crystal & symmetry & system & theory & remark & surface energy relative to the bulk and H2 molecules [J/m²] \\
\hline
diamond-cubic Ge & Fd-3m & (001) surface, 7.1 Å film, hydrogen-capped & revPBE+D3(BJ) & doubtful: it includes the strain energy of another functional's geometry & 0.966 \\
zinc blende Si0.5Ge0.5 & F-43m & (110)-oriented surface, 7.9 Å film, hydrogen-capped & PET-OMat-S (machine-learned potential) & - & 0.158 \\